Calculated properties

r2SCAN+rVV10 predicts that acetylacetone (enol) adsorbed on bare bixbyite Y2O3(111) (molecular adsorption, coverage 0.52 nm⁻²) (remark: at best metastable, as a reacted form is lower in r2SCAN+rVV10) has an adsorption energy (negative if bound) of -2.37 eV.
RPA@PBEsol//r2SCAN+rVV10 predicts that adsorbed CH<sub>4</sub> on a fluorinated monoclinic HfO<sub>2</sub> (-111) surface carrying 18.3 F atoms per nm² (molecular adsorption, coverage 0.76 nm⁻²) (remark: not checked against measurements; the surface is metastable, as it has a lower form) has an adsorption energy (negative if bound) of -0.12 eV.
HSE06-D3//r2SCAN+rVV10 gives O atom adsorbed on an otherwise clean β-Si<sub>3</sub>N<sub>4</sub>(0001) slab (adsorbate surface density 0.67 × 10¹⁸ m⁻²) (remark: not checked against measurements; the surface is metastable, as it has a lower form; a bond of the surface opens) an adsorption energy (negative if bound) of -4.35 eV and an adsorption energy (against half a free O2 molecule) of -1.63 eV.
r2SCAN+rVV10 predicts that atomic H on the GaN(0001) surface with its top Ga atoms 75% NH<sub>2</sub>-capped and 25% NH<sub>3</sub>-capped (adsorbate surface density 0.95 × 10¹⁸ m⁻²) (remark: not checked against measurements; a self-trapped state could be lower; the gap nearly closes, so it's sensitive to the cell and method; the slab has an unscreened polarization field) has an adsorption energy (negative if bound) of -1.12 eV and an adsorption energy (against half a free H2 molecule) of 1.21 eV.
ωB97M-V//r2SCAN+rVV10 predicts that SiH<sub>3</sub>(NiPr<sub>2</sub>) adsorbate on Si(111) with a complete Si–H termination layer (molecular adsorption, coverage 0.87 nm⁻²) (remark: not checked against measurements) has an adsorption energy (negative if bound) of -0.53 eV.
RPBE-D3//r2SCAN+rVV10 predicts that GeH<sub>4</sub> on 4H-SiC(0001) terminated by one OH group per surface Si atom (molecular adsorption, coverage 1.02 nm⁻²) (remark: not checked against measurements; an idealized termination) has an adsorption energy (negative if bound) of -0.20 eV.
RPBE-D3//r2SCAN+rVV10 predicts that AlCl3 adsorbate on clean α-quartz SiO2(0001), siloxane-terminated (molecularly adsorbed at 0.70 per nm²) (remark: not checked against measurements; counts from the monomer, though the vapour can be largely dimers) has an adsorption energy (negative if bound) of -0.56 eV.
rev-vdW-DF2 predicts that Al(CH3CH(CH2)CH3)3 adsorbed on Al-terminated θ-CuAl2(001) precovered with 1.1 acac per nm² (1.83 nm² cell, acac: acetylacetonate) (remark: this method missed its lab check on clean surfaces; the surface itself rearranges) has an adsorption energy (negative if bound) of -1.57 eV.
rev-vdW-DF2 gives CH<sub>3</sub>CH<sub>2</sub>I(ads) on Cu(111) (remark: this method missed its lab check) an adsorption energy (negative if bound) of -0.67 eV and a formation energy (against CH4(g), HI(g) and H2(g)) of 0.56 eV.
optB88-vdW//rev-vdW-DF2 gives Ru(PhEt)(chd) adsorbed on Ru(0001) precovered with 1.3 PhEt per nm² (1.59 nm² cell, PhEt: ethylbenzene, chd: 1,3-cyclohexadiene) (remark: the same calculation in rev-vdW-DF2 missed its lab check on clean surfaces) an adsorption energy (negative if bound) of -1.38 eV and a change in adsorption energy from the clean surface (positive if weaker) of 0.46 eV.
ωB97M-V//r2SCAN+rVV10 gives CF<sub>2</sub> on AlN(0001), top Al atoms three-quarters NH<sub>2</sub>-terminated and one-quarter NH<sub>3</sub>-terminated (molecular adsorption, coverage 1.00 nm⁻²) (remark: not checked against measurements; the slab has an unscreened polarization field; at best metastable, as a reacted form is lower in r2SCAN+rVV10) an adsorption energy (negative if bound) of -0.14 eV.
rev-vdW-DF2 gives RuCp2 adsorbed on TiN(111), with a full layer of O in the places of the next N (molecular adsorption, coverage 1.08 nm⁻²) (remark: not checked against measurements; an idealized termination; a bond of the surface opens) an adsorption energy (negative if bound) of -0.57 eV.
HSE06-D3//r2SCAN+rVV10 gives aniline adsorbed on hydroxylated hexagonal La2O3(0001), with 10.0 OH per nm² (coverage 0.83 per nm², intact) (remark: not checked against measurements; one of several forms of this termination; the surface is metastable, as it has a lower form; a bond of the surface opens) an adsorption energy (negative if bound) of -1.30 eV.
r2SCAN+rVV10 gives Ti(OMe)4 adsorbed on hydroxylated anatase TiO2(001), with 4.7 terminal OH per nm² (coverage 0.78 per nm², intact) (remark: not checked against measurements; the real surface's reconstruction is left out; counts from the monomer, though the vapour can be largely dimers) an adsorption energy (negative if bound) of -2.34 eV.
rev-vdW-DF2//r2SCAN+rVV10 gives AlCl3 precursor or reactant on an unpassivated α-Al2O3(0001) surface (molecularly adsorbed at 0.73 per nm²) (remark: not checked against measurements; counts from the monomer, though the vapour can be largely dimers) an adsorption energy (negative if bound) of -5.29 eV.
RPBE//rev-vdW-DF2 predicts that AlCl on the Al-terminated (110) surface of Al<sub>3</sub>Ti (remark: the same calculation in rev-vdW-DF2 missed its lab check) has an adsorption energy (negative if bound) of -1.78 eV and a formation energy (against Al(s), HCl(g) and H2(g)) of -1.44 eV.